Simulation summary

crystal, symmetry, functional, main component Vzz of the EFG tensor at Mg [×10²¹ V/m²], electric field gradient asymmetry η at the magnesium nucleus, magnitude of the Mg quadrupole coupling constant [MHz], highest NQR transition frequency for Mg [MHz], main component Vzz of the EFG tensor at Rh [×10²¹ V/m²], electric field gradient asymmetry η at the rhodium nucleus
magnesium rhodium fluoride (MgRhF₆), R3̄, DFT-r2SCAN, -0.174, 0.00, 0.837, 0.251, 23.7, 0.00